Simulation summary

VASP (PBEsol with hybrid band edges) gives GaN doped with magnesium (10^17.9 cm⁻³) and oxygen (10^18.5 cm⁻³) and annealed at 850 °C following growth at 900 °C in 10^0 bar of hydrogen with anion share 0.5 (remark: hydrogen from H2 or its compound with the anion, whichever gives it the lower chemical potential) an acceptor level of 0.529 eV.
HSE06 with PBEsol spin-orbit and vibrational shifts gives Cu2O, doped with 10^19.6 cm⁻³ Li, grown at 990 °C with anion share 0.45 and 10^0 bar of hydrogen, annealed at 900 °C (remark: hydrogen from H2 or its compound with the anion, whichever gives it the lower chemical potential) an acceptor level of 0.145 eV.